Calculated properties

r²SCAN predicts that Sc3TiFe2Si4 in Cm has a net magnetic moment of 0.17 μB/atom.

r²SCAN gives ScMgSi in Cmcm a net magnetic moment of 0.00 μB/atom.